At the rVV10 level, MoWSnS₆ [#8] (+1% uniaxial strain along [010]) (remark: without LO-TO splitting) shows an ω_max(Γ) of 395 cm^-1.